Calculated properties

Y3NiAlS7 [P63, #173] | r2SCAN meta-GGA | rate of change of the top mode's frequency with pressure: 6.7 cm-1/GPa | −∂ln ν/∂ln V for the topmost phonon mode: 0.93 | min. Grüneisen γ (modes ≥ 50 cm-1): -1.1 | K0: 67 GPa
Heusler Co2VGa | r2SCAN meta-GGA | rate of change of the top mode's frequency with pressure: 2.2 cm-1/GPa | −∂ln ν/∂ln V for the topmost phonon mode: 1.85 | min. Grüneisen γ (modes ≥ 50 cm-1): 1.8 | K0: 211 GPa
D019 WIr3 [P63/mmc, #194] | r2SCAN meta-GGA | rate of change of the top mode's frequency with pressure: 1.4 cm-1/GPa | −∂ln ν/∂ln V for the topmost phonon mode: 2.67 | min. Grüneisen γ (modes ≥ 50 cm-1): 1.6 | K0: 380 GPa
TaSe4 [P4/mcc, #124] | r2SCAN meta-GGA | rate of change of the top mode's frequency with pressure: 3.0 cm-1/GPa | −∂ln ν/∂ln V for the topmost phonon mode: 0.75 | min. Grüneisen γ (modes ≥ 50 cm-1): 0.3 | K0: 56 GPa
Cu2NiO4 [I41/a, #88] | r2SCAN+U | rate of change of the top mode's frequency with pressure: 4.5 cm-1/GPa | −∂ln ν/∂ln V for the topmost phonon mode: 0.98 | min. Grüneisen γ (modes ≥ 50 cm-1): 0.12 | K0: 148 GPa
Pt2MnAl [I4/mmm, #139] | r2SCAN meta-GGA | rate of change of the top mode's frequency with pressure: 2.7 cm-1/GPa | −∂ln ν/∂ln V for the topmost phonon mode: 1.72 | min. Grüneisen γ (modes ≥ 50 cm-1): 1.72 | K0: 190 GPa
tri-α-PbO2-type ZnTa2O6 | r2SCAN meta-GGA | rate of change of the top mode's frequency with pressure: 2.8 cm-1/GPa | −∂ln ν/∂ln V for the topmost phonon mode: 0.58 | min. Grüneisen γ (modes ≥ 50 cm-1): -0.94 | K0: 181 GPa
Hf6Ni16Ge7 [Fm-3m, #225] | r2SCAN meta-GGA | rate of change of the top mode's frequency with pressure: 3.3 cm-1/GPa | −∂ln ν/∂ln V for the topmost phonon mode: 2.06 | min. Grüneisen γ (modes ≥ 50 cm-1): 1.45 | K0: 198 GPa